HSE gives CuPtScMg [F-43m, cubic] a density of states N(E) averaged over approximately EF ± 0.4 eV of 0.466 states/eV per atom.
r²SCAN+SOC predicts that a neutral C interstitial in Zr2AuAg [P4/mmm] (32-atom cell) has a density of states N(E) averaged over approximately EF ± 0.4 eV of 0.947 states/eV per atom.
r²SCAN predicts that Hf substituting for Y in MgYScAl [F-43m] (1 in 8) has a density of states N(E) averaged over approximately EF ± 0.4 eV of 0.602 states/eV per atom.
HSE gives a neutral Ga vacancy (9-fold site) in Sc3IrGa5 [P31m] (27-atom cell) a density of states N(E) averaged over approximately EF ± 0.4 eV of 0.292 states/eV per atom.
r²SCAN+rVV10 predicts that sulfur-site selenium (SeS) (site 1 of 4) in TaMo2TiS8 [P-6m2, hexagonal] (x_Se = 12.5%) has a density of states N(E) averaged over approximately EF ± 0.4 eV of 0.303 states/eV per atom.
r²SCAN gives PtNi2Co8 [C2/m, monoclinic] a density of states N(E) averaged over approximately EF ± 0.4 eV of 0.850 states/eV per atom, a spin polarisation near the Fermi level of -69.80 %, a largest local magnetic moment (spin contribution) of 2.034 Bohr magnetons and a ΔH_mix relative to Co8Ni3 (C2/m) and Co8Pt3 (C2/m) of 6.550 meV per atom.
HSE predicts that lanthanum-site strontium (SrLa) in Bi5HfLa3 [P63/mcm, hexagonal] (on 1 of 12 sublattice sites) has a density of states N(E) averaged over approximately EF ± 0.4 eV of 0.270 states/eV per atom.
HSE gives a neutral zirconium vacancy (VZr) (site 2 of 3) in RuZr5 [P4/mmm, tetragonal] (supercell of 24 atoms) a density of states N(E) averaged over approximately EF ± 0.4 eV of 0.865 states/eV per atom.
rVV10 gives a neutral Se vacancy (site 2 of 2) in Pt3SSe2Te3 [Cm] (27-atom cell) a density of states N(E) averaged over approximately EF ± 0.4 eV of 0.396 states/eV per atom.
GGA-PBEsol gives Cu5Pt6W [Cmmm, orthorhombic] a density of states N(E) averaged over approximately EF ± 0.4 eV of 0.511 states/eV per atom.
mBEEF gives neutral vanadium on the ruthenium site in Ir3Ru3V2 [P-6m2, hexagonal] (supercell of 24 atoms) a density of states N(E) averaged over approximately EF ± 0.4 eV of 0.807 states/eV per atom.
r²SCAN gives In2Ag3La [P63/mmc, hexagonal] a density of states N(E) averaged over approximately EF ± 0.4 eV of 0.359 states/eV per atom.
HSE gives nitrogen-site oxygen (ON) in NbO-type molybdenum mononitride (on 1 of 12 sublattice sites) a density of states N(E) averaged over approximately EF ± 0.4 eV of 0.282 states/eV per atom.
HSE gives indium-site tin (SnIn) in In3RhLa3Si2 [P31m, trigonal] (on 1 of 9 sublattice sites) a density of states N(E) averaged over approximately EF ± 0.4 eV of 0.332 states/eV per atom.
r²SCAN+rVV10 gives cobalt-site copper (CuCo) in CoRuMg2Sb2 [C2/c, monoclinic] (on 1 of 4 sublattice sites) a density of states N(E) averaged over approximately EF ± 0.4 eV of 0.479 states/eV per atom, a spin polarisation near the Fermi level of 0.24 %, a total spin moment ms of the cell of 3.048 Bohr magnetons and a largest local magnetic moment (spin contribution) of 1.278 Bohr magnetons.
vdW-DF-cx predicts that VMo3Se8 [Pmm2, orthorhombic] has a density of states N(E) averaged over approximately EF ± 0.4 eV of 0.364 states/eV per atom.